Simulation summary

Compound  Space group  Case  Method  Remark  Result
tritin tetraoxide  Pbam, No. 55  holes  r2SCAN+SOC  The undoped crystal's own electrons and holes change the coefficient by 10 μV/K or more up to 10¹⁸ per cm³ at 900 K, and the second set's often at heavier doping and lower temperature too. Those values hang on the gap, and on giving electrons and holes the same relaxation time. r2SCAN usually makes a gap too narrow. HSE06 gives these bands a gap of 1.77 eV  Seebeck coefficient at 300 K (doping 1e+18 per cm³) 541 μV/K; Seebeck coefficient at 300 K (doping 1e+19 per cm³) 345 μV/K; Seebeck coefficient at 300 K (doping 1e+20 per cm³) 163 μV/K; Seebeck coefficient at 300 K (doping 1e+21 per cm³) 46 μV/K
Ca2MoO5  C2  -  r²SCAN  -  static permittivity 10